Calculated properties

Ba$_2$Ti$_2$F$_{11}$ (P3$_2$21, No. 154) was studied in r2SCAN+U, where its distance to the next valence band of its spin equals 0.00 eV.
Within r2SCAN meta-GGA, NiPt (P-6m2) is found to have a mean interband ε2 from 800 to 2500 nm of 48.